Calculated properties

1. orthorhombic PdSi, (100) facet, 5.6 Å thick layer: PW91 work function 4.94 eV